Calculated properties

[r2SCAN+rVV10] K2PdAs2 (space group #63), (110) surface plane, top layer K, then As, from the bulk band edges: ionisation energy = 2.06 eV
[DFT-HSE06] NaAg3O2 (space group #72), (010) surface plane, top layer half a layer of Ag, then O, from the bulk band edges: ionisation energy = 5.71 eV
[r2SCAN+U] double perovskite Y2CoRuO6, (010) surface plane, top layer half a layer of O, then half a layer of O and Y, from the bulk band edges: ionisation energy = 5.23 eV
[DFT-HSE06] octalithium plumbate (space group #148), (0001) surface plane, top layer 3 Li, then 3 O, from the bulk band edges: ionisation energy = 4.98 eV
[DFT-HSE06] Sr2SeS (space group #123), (110) surface plane, top layer Sr2SeS, then Sr2SeS, from the bulk band edges: ionisation energy = 5.13 eV
[DFT-r2SCAN] Sr2DyCu2GaO7 (space group #46), (310) surface plane, top layer Cu, then SrO2, from the bulk band edges (remark: 4f levels left out): ionisation energy = 4.44 eV
[DFT-HSE06] Ag2FeSnSe4 (space group #31), (010) surface plane, top layer 2 Se, then 2 Ag, from the bulk band edges: ionisation energy = 5.61 eV
[r2SCAN+U] Mg3NiO4 (space group #221), (100) surface plane, top layer MgNiO2, then Mg2O2, from the bulk band edges: ionisation energy = 5.44 eV
[DFT-r2SCAN] cadmium germanium nitride (space group #33), (110) surface plane, top layer CdN, then Cd, from the bulk band edges: ionisation energy = 5.43 eV
[DFT-r2SCAN] CaAl2As2O7 (space group #155), (10-11) surface plane, top layer half a layer of Ca, then O, from the bulk band edges: ionisation energy = 5.83 eV
[DFT-r2SCAN] Na2NbO2(AsO4) (space group #15), (001) surface plane, top layer half a layer of Na, then O, from the bulk band edges: ionisation energy = 7.29 eV
[DFT-HSE06] Ba2MgGe2O7 (space group P-421m), (100) surface, ending in O over Ba, from the bulk band edges: ionisation energy = 7.87 eV